Simulation summary

am-In2O3, In atom (bonded to 6 O at 2.12 to 2.37 Å), defect-free, melt-quenched sample 6 | HSE06 on r2SCAN geometries (remark: such values missed their lab check, which had only other elements; a learned potential made the glass; the sign means little, as η is near 1) | C_Q (e²qQ/h) of ¹¹⁵In: -116 MHz
a-InGaZnO (In:Ga:Zn = 3:1:1), In atom (bonded to 6 O at 2.08 to 2.32 Å) (the 2nd highest in coupling of 3 such), defect-free, melt-quenched sample 5 | HSE06 on r2SCAN geometries (remark: such values missed their lab check, which had only other elements; a learned potential made the glass) | C_Q (e²qQ/h) of ¹¹⁵In: -213 MHz
amorphous In-Zn mixed oxide with a molar In-to-Zn ratio of 1:1, In atom (bonded to 5 O; 3.68 Å from the defect) at an O vacancy holding two H (charge 0; as two H on metals; the missing O was bonded to 2 In and 2 Zn; nearest metals Zn at 2.0 Å, In at 2.1 Å, Zn at 2.5 Å, In at 2.7 Å and In at 3.4 Å) | r2SCAN (remark: such values missed their lab check, which had only other elements; a learned potential made the glass; the structure isn't a minimum in HSE06) | C_Q (e²qQ/h) of ¹¹⁵In: 127 MHz | EFG asymmetry parameter η: 0.59
amorphous In-Ga mixed oxide with a molar In-to-Ga ratio of 2:1, In atom (bonded to 7 O at 2.13 to 2.65 Å), defect-free, melt-quenched sample 4 | r2SCAN (remark: such values missed their lab check, which had only other elements; a learned potential made the glass) | C_Q (e²qQ/h) of ¹¹⁵In: -141 MHz | EFG asymmetry parameter η: 0.50
amorphous In-Ga mixed oxide with a molar In-to-Ga ratio of 3:1, In atom (bonded to 6 O at 2.02 to 2.60 Å), defect-free, melt-quenched sample 7 | r2SCAN (remark: such values missed their lab check, which had only other elements; a learned potential made the glass) | C_Q (e²qQ/h) of ¹¹⁵In: 348 MHz | EFG asymmetry parameter η: 0.81
a-InGaZnO (In:Ga:Zn = 2:3:1), In atom (bonded to 5 O; 3.97 Å from the defect) at interstitial H (charge +1; as a hydroxyl; nearest metals Ga at 2.4 Å, Ga at 2.5 Å, Ga at 2.6 Å, In at 2.8 Å and Zn at 2.8 Å) | LAK on r2SCAN geometries (remark: such values missed their lab check, which had only other elements; a learned potential made the glass) | C_Q (e²qQ/h) of ¹¹⁵In: -267 MHz
a-InGaZnO (In:Ga:Zn = 2:1:2), In atom (bonded to 6 O; 3.17 Å from the defect) at an O vacancy holding two H (charge +2; as one H on metal and a hydroxyl; the missing O was bonded to 2 In and 1 Zn; nearest metals In at 1.8 Å, Zn at 2.5 Å, Zn at 2.7 Å, In at 2.8 Å and Zn at 3.2 Å) | r2SCAN (remark: such values missed their lab check, which had only other elements; a learned potential made the glass; the structure isn't a minimum in HSE06; includes a lasting rearrangement of the glass) | C_Q (e²qQ/h) of ¹¹⁵In: -261 MHz | EFG asymmetry parameter η: 0.34
amorphous In-Zn mixed oxide with a molar In-to-Zn ratio of 5:1, In atom (bonded to 6 O; 2.63 Å from the defect) at interstitial H (charge -1; as a hydroxyl; nearest metals In at 2.6 Å, In at 2.6 Å, In at 2.7 Å, Zn at 2.9 Å and In at 2.9 Å) | HSE06 on r2SCAN geometries (remark: such values missed their lab check, which had only other elements; a learned potential made the glass; it may ionize in a larger cell; metals trap two of the electrons, and in HSE06 such forms are almost never as stable as charge +1; includes a lasting rearrangement of the glass) | C_Q (e²qQ/h) of ¹¹⁵In: 64 MHz
amorphous In-Zn oxide (In:Zn = 2:1), In atom (bonded to 5 O; 3.96 Å from the defect) at an O vacancy holding one H (charge +1; as H on metal; the missing O was bonded to 4 In; nearest metals In at 1.9 Å, In at 2.4 Å, In at 2.4 Å, In at 2.8 Å and Zn at 3.5 Å) | r2SCAN (remark: such values missed their lab check, which had only other elements; a learned potential made the glass) | C_Q (e²qQ/h) of ¹¹⁵In: 425 MHz | EFG asymmetry parameter η: 0.10
a-InGaZnO (In:Ga:Zn = 10:1:1), In atom (bonded to 6 O at 2.10 to 2.33 Å), defect-free, melt-quenched sample 5 | HSE06 on r2SCAN geometries (remark: such values missed their lab check, which had only other elements; a learned potential made the glass) | C_Q (e²qQ/h) of ¹¹⁵In: -105 MHz
a-InGaZnO (In:Ga:Zn = 1:2:1), In atom (bonded to 6 O; 2.70 Å from the defect) at interstitial H (charge -1; as a hydroxyl; nearest metals Zn at 2.2 Å, Ga at 2.2 Å, In at 2.7 Å, Zn at 2.8 Å and Ga at 3.1 Å) | HSE06 on r2SCAN geometries (remark: such values missed their lab check, which had only other elements; a learned potential made the glass; metals trap two of the electrons, and in HSE06 such forms are almost never as stable as charge +1) | C_Q (e²qQ/h) of ¹¹⁵In: -172 MHz
amorphous In-Ga-Zn oxide (In:Ga:Zn = 4:1:1), In atom (bonded to 6 O; to 5 O without the defect; 1.99 Å from the defect) at an O vacancy (charge +2; the missing O was bonded to 2 In and 1 Ga; nearest metals In at 2.0 Å, Ga at 2.1 Å, In at 2.7 Å, Zn at 3.1 Å and Ga at 3.1 Å) | HSE06 on r2SCAN geometries (remark: such values missed their lab check, which had only other elements; a learned potential made the glass) | C_Q (e²qQ/h) of ¹¹⁵In: 153 MHz
a-InGaZnO (In:Ga:Zn = 5:1:6), In atom (bonded to 5 O; 3.60 Å from the defect) at interstitial H (charge -1; as a hydroxyl; nearest metals Zn at 2.5 Å, Zn at 2.6 Å, Ga at 2.6 Å, Zn at 2.7 Å and Zn at 3.0 Å) | r2SCAN (remark: such values missed their lab check, which had only other elements; a learned potential made the glass; it may ionize in a larger cell; metals trap two of the electrons, and in HSE06 such forms are almost never as stable as charge +1; includes a lasting rearrangement of the glass) | C_Q (e²qQ/h) of ¹¹⁵In: 339 MHz | EFG asymmetry parameter η: 0.89
amorphous In-Zn mixed oxide with a molar In-to-Zn ratio of 1:2, In atom (bonded to 5 O; 3.07 Å from the defect) at an O vacancy holding one H (charge +1; as H on metal; the missing O was bonded to 1 In and 3 Zn; nearest metals Zn at 1.7 Å, Zn at 2.0 Å, Zn at 2.3 Å, In at 2.8 Å and In at 3.1 Å) | HSE06 on r2SCAN geometries (remark: such values missed their lab check, which had only other elements; a learned potential made the glass; includes a lasting rearrangement of the glass; the sign means little, as η is near 1) | C_Q (e²qQ/h) of ¹¹⁵In: 148 MHz
a-InGaZnO (In:Ga:Zn = 2:1:3), In atom (bonded to 5 O; to 6 O without the defect; 2.54 Å from the defect) at an O vacancy (charge +2; the missing O was bonded to 1 In and 3 Zn; nearest metals Zn at 1.9 Å, Zn at 2.1 Å, In at 2.5 Å, Zn at 2.6 Å and Zn at 3.1 Å) | r2SCAN (remark: such values missed their lab check, which had only other elements; a learned potential made the glass) | C_Q (e²qQ/h) of ¹¹⁵In: -90 MHz | EFG asymmetry parameter η: 0.34
amorphous In-Ga mixed oxide with a molar In-to-Ga ratio of 1:2, In atom (bonded to 5 O; 2.99 Å from the defect) at interstitial H (charge -1; as a hydroxyl; nearest metals Ga at 2.5 Å, Ga at 2.6 Å, In at 2.8 Å, In at 3.0 Å and In at 3.1 Å) | r2SCAN (remark: such values missed their lab check, which had only other elements; a learned potential made the glass; metals trap two of the electrons, and in HSE06 such forms are almost never as stable as charge +1; includes a lasting rearrangement of the glass) | C_Q (e²qQ/h) of ¹¹⁵In: 201 MHz | EFG asymmetry parameter η: 0.46
amorphous In-Ga-Zn oxide (In:Ga:Zn = 1:4:1), In atom (bonded to 5 O; 3.74 Å from the defect) at interstitial H (charge -1; as H on metal; nearest metals Ga at 1.6 Å, Zn at 2.4 Å, Ga at 2.8 Å, Zn at 2.9 Å and Ga at 3.0 Å) | LAK on r2SCAN geometries (remark: such values missed their lab check, which had only other elements; a learned potential made the glass; usually not the lowest form at this charge) | C_Q (e²qQ/h) of ¹¹⁵In: -266 MHz
amorphous In-Ga-Zn oxide (In:Ga:Zn = 3:2:1), In atom (bonded to 6 O at 2.15 to 2.30 Å), defect-free, quenched sample 8 | HSE06 on r2SCAN geometries (remark: such values missed their lab check, which had only other elements; a learned potential made the glass) | C_Q (e²qQ/h) of ¹¹⁵In: 144 MHz
amorphous InGaZnO4 with a low mass density of 4.75 g cm⁻³, In atom (with a share of the trapped electrons; neighbours O at 2.16, 2.23, 2.25, 2.41 and 2.43 Å; nearest metal Zn at 2.91 Å; 1.75 Å from the defect) at an O vacancy holding one H (charge -1; as H on metal; the missing O was bonded to 3 In; nearest metals In at 1.7 Å, In at 1.7 Å, In at 2.2 Å, Zn at 3.1 Å and Zn at 3.3 Å) | LAK on r2SCAN geometries (remark: such values missed their lab check, which had only other elements; a learned potential made the glass; it may ionize in a larger cell; metals trap two of the electrons, and in HSE06 such forms are almost never as stable as charge +1) | C_Q (e²qQ/h) of ¹¹⁵In: 186 MHz | EFG asymmetry parameter η: 0.47
a-InGaZnO (In:Ga:Zn = 3:1:2), In atom (bonded to 6 O; 3.83 Å from the defect) at an O vacancy holding one H (charge -1; as H on metal; the missing O was bonded to 1 In and 2 Zn; nearest metals Zn at 1.8 Å, In at 1.9 Å, Zn at 1.9 Å, In at 3.1 Å and Ga at 3.5 Å) | r2SCAN (remark: such values missed their lab check, which had only other elements; a learned potential made the glass; it may ionize in a larger cell; metals trap two of the electrons, and in HSE06 such forms are almost never as stable as charge +1) | C_Q (e²qQ/h) of ¹¹⁵In: -201 MHz | EFG asymmetry parameter η: 0.53
amorphous In-Zn mixed oxide with a molar In-to-Zn ratio of 1:3, In atom (bonded to 5 O; 2.91 Å from the defect) at interstitial H (charge +1; as a hydroxyl; nearest metals Zn at 2.3 Å, Zn at 2.5 Å, In at 2.6 Å, In at 2.9 Å and Zn at 2.9 Å) | HSE06 on r2SCAN geometries (remark: such values missed their lab check, which had only other elements; a learned potential made the glass; includes a lasting rearrangement of the glass) | C_Q (e²qQ/h) of ¹¹⁵In: 257 MHz
a-InGaZnO (In:Ga:Zn = 5:1:3), In atom (with a share of the trapped electrons; neighbours O at 2.07, 2.10, 2.26 and 2.29 Å; nearest metal In at 2.83 Å; 1.98 Å from the defect) at an O vacancy holding one H (charge -1; as H on metal; the missing O was bonded to 2 In and 2 Zn; nearest metals In at 1.7 Å, In at 2.0 Å, Zn at 2.3 Å, Zn at 2.9 Å and Ga at 3.6 Å) | HSE06 on r2SCAN geometries (remark: such values missed their lab check, which had only other elements; a learned potential made the glass; it may ionize in a larger cell; metals trap two of the electrons, and in HSE06 such forms are almost never as stable as charge +1) | C_Q (e²qQ/h) of ¹¹⁵In: -285 MHz | EFG asymmetry parameter η: 0.60
amorphous In-Ga mixed oxide with a molar In-to-Ga ratio of 1:5, In atom (bonded to 6 O; 3.60 Å from the defect) at interstitial H (charge -1; as H on metal; nearest metals Ga at 1.5 Å, In at 2.3 Å, Ga at 2.3 Å, Ga at 3.5 Å and Ga at 3.5 Å) | r2SCAN (remark: such values missed their lab check, which had only other elements; a learned potential made the glass; usually not the lowest form at this charge; includes a lasting rearrangement of the glass) | C_Q (e²qQ/h) of ¹¹⁵In: 254 MHz | EFG asymmetry parameter η: 0.55